Compound & Case & Method & Remark & Work function of the surface without the monolayer [eV] \\
\hline
clean iridium (111) surface & ordered monolayer of the carboxylic acid C3H6O2 (R-COOH → RCOO* + ½ H2, R = ethyl), 4.49 × 10¹⁴ molecules/cm², 2 per cell & BEEF-vdW on rev-vdW-DF2 geometries & not checked against measurements & 5.72 \\
bare CoSi2(111), ending in a Si-Co-Si trilayer & ordered monolayer of the phosphonic acid C8H19O3P (R-PO(OH)2 → RPO3H* + ½ H2, R = octyl), 4.1 × 10¹⁴ molecules/cm², 2 per cell & r2SCAN+rVV10 on rev-vdW-DF2 geometries & not checked against measurements & 5.34 \\
bare W(110) & ordered monolayer of the carboxylic acid C7H5F9O2 (R-COOH → RCOO* + ½ H2, R = 1H,1H,2H,2H-perfluorohexyl), 2.36 molecules per nm², 1 per cell & optB88-vdW on rev-vdW-DF2 geometries & not checked against measurements; noisy by about 0.05 eV & 5.06 \\
clean β-Mo$_{2}$N(001) slab & ordered monolayer of the phosphonic acid C8H19O3P (R-PO(OH)2 → RPO3H* + ½ H2, R = octyl), 3.69 × 10¹⁴ molecules/cm², 2 per cell & BEEF-vdW on rev-vdW-DF2 geometries & not checked against measurements; r2SCAN+rVV10's magnetism here may be an artefact & 4.06 \\
bare Pt(111) & ordered monolayer of the carboxylic acid C7HF5O2 (R-COOH → RCOO* + ½ H2, R = pentafluorophenyl), 4.28 molecules per nm², 2 per cell & optB88-vdW on rev-vdW-DF2 geometries & not checked against measurements; noisy by about 0.05 eV & 5.99 \\
clean tantalum (110) surface & ordered monolayer of the carboxylic acid C3H6O2 (R-COOH → RCOO* + ½ H2, R = ethyl), 4.35 × 10¹⁴ molecules/cm², 1 per cell & optB88-vdW on rev-vdW-DF2 geometries & not checked against measurements; noisy by about 0.05 eV & 4.99 \\
bare Co(0001) & ordered monolayer of the amine C10H6F17N (R-NH2 → RNH2*, R = 1H,1H,2H,2H-perfluorodecyl), 3.81 molecules per nm², 2 per cell & optB88-vdW on rev-vdW-DF2 geometries & not checked against measurements; noisy by about 0.05 eV & 5.24 \\
bare Ag(111) & ordered monolayer of the thiol C12H23F3S (R-SH → RS* + ½ H2, R = 12,12,12-trifluorododecyl), 4.63 molecules per nm², 1 per cell & rev-vdW-DF2 & not checked against measurements & 4.77 \\